- ReHfSe4 (Cmmm): r2SCAN density of states within about 0.2 eV of the Fermi energy 0.502 states/eV per atom, DOS spin polarization near EF -11.55 %, largest atomic spin magnetic moment 1.491 Bohr magnetons
- Ta2Mo3 (C2/m): SCAN density of states within about 0.2 eV of the Fermi energy 0.520 states/eV per atom